Computed values

According to r²SCAN, the (01-15) surface of ZnMnO3 (R3c) has a surface energy of 1.41 J/m².
At the r²SCAN level, the (001) face of PbTi2SnO6 (P4mm) (remark: may be polar) shows a surface energy of 0.65 J/m².
At the r2SCAN+rVV10 level, the (01-1) surface of Sr3Ga2O6 (P1) shows a surface energy of 1.21 J/m².
At the r²SCAN level, the (11-21) surface of Mg6Cu2In (P-62m) shows a surface energy of 0.61 J/m².
At the GGA-PBEsol level, the (011) surface of Lu3Pd2Ga9 (Immm) shows a surface energy of 1.18 J/m².
At the r²SCAN level, the (102) surface of MgCdZn2Te4 (I-42m) shows a surface energy of 0.31 J/m².
According to r²SCAN, the (10-13) face of SrAcAl (P6_3/mmc) has a surface energy of 0.73 J/m².
At the r²SCAN level, the (011) surface of ScCoAl (Cmcm) shows a surface energy of 1.81 J/m².
According to r²SCAN, the (010) face of Mn3Ni5 (Cmmm) has a surface energy of 2.32 J/m².
At the r2SCAN+rVV10 level, the (111) face of zirconium oxide sulfide (ZrOS) (P2_13) shows a surface energy of 1.06 J/m².
At the r²SCAN level, the (102) face of V2SiO5 (I4_1/amd) (remark: may be polar) shows a surface energy of 1.66 J/m².
According to r²SCAN, the (031) face of Tm2AlSi2 (Immm) has a surface energy of 1.41 J/m².
At the r²SCAN level, the (11-20) face of Sr3Mg16 (P6_3/mmc) shows a surface energy of 0.71 J/m².
According to r²SCAN, the (110) face of Zr4Fe2N (Fd-3m) has a surface energy of 2.08 J/m².
At the r2SCAN+rVV10 level, the (10-11) surface of Zr4O (R-3) shows a surface energy of 2.18 J/m².
At the r²SCAN level, the (111) surface of Hg8Bi (P-1) shows a surface energy of 0.21 J/m².